Crystal, Space group, Functional, Result
La₃Mg₇Pt₄, C2/m, DFT-r2SCAN, calculated band gap 0.00 eV
ScPuI₆, C2/m, DFT-HSE06, calculated least direct gap 2.45 eV